compound; symmetry; system; functional; remark; result
SrAl2S4; I422, #97; biaxially strained by +1.6% in the (110) plane; PET-OMat-S (machine-learned potential); -; minimum optical phonon frequency ω_min at the Γ point (imaginary modes negative) 58.06 cm^-1
CdIr2Sn2; P-3m1; +3% biaxial strain in the (0001) plane; r²SCAN; -; minimum optical phonon frequency ω_min at the Γ point (imaginary modes negative) 66.18 cm^-1
MgSc3O; Pmmm, #47; -; SevenNet-l3i5 (machine-learned potential); doubtful: it relaxed to a cell whose proportions differ from the given one's by over 8%; minimum optical phonon frequency ω_min at the Γ point (imaginary modes negative) 106.7 cm^-1
Au2SbTe; Amm2, #38; -; MACE-MPA-0 (machine-learned potential); -; minimum optical phonon frequency ω_min at the Γ point (imaginary modes negative) 50.24 cm^-1
NaRuF6; R-3; -; r²SCAN; doubtful: two programs disagree under PBEsol; minimum optical phonon frequency ω_min at the Γ point (imaginary modes negative) 82.20 cm^-1
In3Ga2P3Sb2; R3m; +2% uniaxial strain along [1-100]; r²SCAN; -; minimum optical phonon frequency ω_min at the Γ point (imaginary modes negative) 27.34 cm^-1
InScAl3N5; R3m, #160; constrained to the InGaAl3N5 lattice; GGA-PBEsol; -; "minimum optical phonon frequency ω_min at the Γ point (imaginary modes negative) 53.99 cm^-1; mean electronic dielectric constant ε∞ 5.703; n∞ (orientational average) 2.388; birefringence n∥ − n⊥ relative to the optic axis -0.042"
La2GaAl2Ge; P-6m2, #187; -; HISS+SOC; -; minimum optical phonon frequency ω_min at the Γ point (imaginary modes negative) 39.64 cm^-1
MgSbSe2I; C2/m, #12; -; MACE-MPA-0 (machine-learned potential); -; minimum optical phonon frequency ω_min at the Γ point (imaginary modes negative) 37.77 cm^-1
Ga2PSb; R3m; +1.2% biaxial strain in the (0001) plane; GGA-PBEsol; -; minimum optical phonon frequency ω_min at the Γ point (imaginary modes negative) 38.34 cm^-1
Sc2AsSe; P63/mmc, #194; -; GGA-PBEsol; -; "minimum optical phonon frequency ω_min at the Γ point (imaginary modes negative) 90.19 cm^-1; phonon-limited basal-plane resistivity at 300 K 18.94 μΩ cm; phonon-limited resistivity along the c axis at 300 K 65.79 μΩ cm; λep 0.261; electronic mean free path ℓ at 300 K 6.994 nm"
LaScNi2Sn2; P-3m1; +0.75% shear strain between [11-20] and [0001]; GGA-PBEsol; -; minimum optical phonon frequency ω_min at the Γ point (imaginary modes negative) 90.89 cm^-1
Ba2IrCu; R3m, #160; biaxially strained by +1.5% in the (0001) plane; PET-OMAD-S (machine-learned potential); -; minimum optical phonon frequency ω_min at the Γ point (imaginary modes negative) 52.64 cm^-1
Ru2Pt3Ag; P4/mmm; on the lattice of Ru2Ni3Ag; HSE; -; minimum optical phonon frequency ω_min at the Γ point (imaginary modes negative) 97.94 cm^-1
ScSbNi2O6; R3, #146; -; SevenNet-l3i5 (machine-learned potential); not the ground state; minimum optical phonon frequency ω_min at the Γ point (imaginary modes negative) 154.5 cm^-1
2H-SnS2; -; shear strain of +2.25% between the [0001] and [11-20] directions; rev-vdW-DF2; -; minimum optical phonon frequency ω_min at the Γ point (imaginary modes negative) 192.0 cm^-1